Simulation summary

When an O atom (of a hydroxyl; neighbours In at 2.20 Å (which has 4 O), In at 2.25 Å (5 O), In at 2.34 Å (6 O); H at 0.972 Å; 0.97 Å from the defect) at interstitial H (charge +1; as a hydroxyl; nearest metals In at 2.5 Å, In at 2.6 Å, In at 2.7 Å, Zn at 2.9 Å and Ga at 3.2 Å) in InGaZnO₄ (amorphous, low density, 4.75 g/cm³) is calculated with LAK ΔSCF on r2SCAN geometries (remark: a learned potential made the glass; without the cell's charged background, about 0.2 eV higher per unit of positive charge), the O 1s core-level binding energy shift relative to the O average in the defect-free film is 2.38 eV.
When an O atom (bonded to 2 Si at 1.61 to 1.64 Å with an angle of 166°; 1.6 Å from the defect's centre; 0.3 Å into the amorphous SiO2 from the interface) at a Si dangling bond (backed by two Si and one O) (charge 0; spin moment 1 μB; 0.8 Å into the Si from the interface) in a stack of SiO₂/Si(001) (model 3) is calculated with PBEsol ΔSCF on HSE06 geometries (remark: atoms' shifts narrowly missed their lab check; one small model of the interface; the mean of any spin-split line), the O 1s chemical shift relative to the same atom in the absence of the defect is -0.03 eV.
When an O atom (in C8H11O2Si; bonded to C and Si; one of 2 alike) of reacted SiPh(OMe)3 (split into C8H11O2Si (on O) and CH3O (on Si)) on dried amorphous SiO2, with strained, exposed Si and 1.4 free OH per nm² (coverage 0.69 per nm²) is calculated with PBEsol ΔSCF on r2SCAN+rVV10 geometries (remark: not checked against measurements; one small patch, and a learned potential made the glass; the surface is metastable, as it has a lower form; other products may be lower), the core-level O 1s binding-energy shift (relative to O bonded to C and Si in gaseous SiPh(OMe)3) is -0.85 eV.
When an O atom (bonded to 1 Ga at 1.84 Å and 2 In at 2.12 to 2.17 Å; 5.5 Å from the defect's centre; 3.4 Å into the amorphous InGaZnO4 from the interface) at an O vacancy (charge 0; 6.5 Å into the amorphous InGaZnO4 from the interface) in a stack of amorphous HfO₂ film on amorphous InGaZnO₄ is calculated with r2SCAN ΔSCF on HSE06 geometries (remark: atoms' shifts narrowly missed their lab check; one small model of the interface), the O 1s chemical shift relative to the same atom in the absence of the defect is -0.08 eV.
When an O atom (bonded to 2 Si at 1.64 to 1.65 Å with an angle of 167°; 2.6 Å into the amorphous SiO2 from the Si/SiO2 interface at the channel's lower face) in a stack of ZrO₂/SiO₂ bilayer on (001) silicon is calculated with PBEsol ΔSCF on HSE06 geometries (remark: atoms' shifts narrowly missed their lab check; one small model of the interface), the O 1s binding energy shift with respect to the average peak position within the amorphous SiO₂ on the upper surface of the channel is 0.16 eV, the O 1s ΔBE (initial-state part, ref. mean BE inside a-SiO₂ on the top side of the channel) is 0.31 eV and the core-hole relaxation part of the O 1s chemical shift with respect to the interior average of the amorphous SiO₂ on the channel's upper surface is -0.15 eV.
We ran PBEsol ΔSCF on r2SCAN+rVV10 geometries on an O atom (bonded to W, and to Al and Ru of the surface) of intact adsorbed WOCl4 on bare, unpassivated (110) RuAl (coverage 1.00 per nm²) (remark: not checked against measurements; at best metastable, as a reacted form is lower) and found that its O 1s core-electron binding energy shift (ΔCEBE) relative to O bound to W in an isolated WOCl₄ molecule once the adsorbate-free substrate's work function is added is -3.06 eV.
We ran r2SCAN ΔSCF on HSE06 geometries on an O atom (bonded to 2 Si at 1.63 to 1.64 Å with an angle of 138°; 2.7 Å from the defect's centre; 3.7 Å into the amorphous SiO2 from the interface) at interstitial C (charge 0; 4.7 Å into the amorphous SiO2 from the interface) in a stack of SiO₂ on a 4H-SiC(112̄0) substrate (remark: atoms' shifts narrowly missed their lab check; one small model of the interface) and found that its O 1s chemical shift relative to the same atom in the absence of the defect is -0.14 eV.
We ran PBEsol ΔSCF on HSE06 geometries on an O atom (bonded to 2 Si at 1.61 to 1.64 Å with an angle of 134°; 0.8 Å into the amorphous HfSiO4 from the interface) in a stack of HfSiO4 on Si(001) (remark: atoms' shifts narrowly missed their lab check; one small model of the interface) and found that its E_B − ⟨E_B⟩ for O 1s (average taken inside the amorphous HfSiO₄) is 0.50 eV, its initial-state O 1s core-level shift with respect to the average line position inside the a-HfSiO₄ is 0.55 eV and its electronic relaxation contribution to the O 1s BE shift from the average over interior oxygen atoms of the amorphous HfSiO₄ is -0.05 eV.